Calculations on the (110) surface of zinc-blende indium antimonide (F-43m) (4.6 Å thin film) with RPBE yield a calculated minimum direct energy gap of 1.497 eV. Measurements on bulk InSb (zincblende, F-43m) find a band gap of 0.18 eV (298 K).

With HSE06@PBE, we obtain for the (001) surface of β-PtI2 (P21/c) (13.4 Å film) a calculated Eg of 1.2 eV.

Calculations on NiSnAs2 (R3m) with PET-OMat-S (machine-learned potential) yield a Voigt–Reuss–Hill shear modulus of 14.84 GPa, a modulus of elasticity (Hill average) of 41.41 GPa, an elastic tensor component C11 of 90.76 GPa, an elastic tensor component C12 of 56.67 GPa, an elastic tensor component C13 of 49.50 GPa and an elastic tensor component C33 of 98.87 GPa.

Calculations on NbRuCoAl (P4mm) with DFT-PBEsol yield a calculated Eg of 0.0 eV.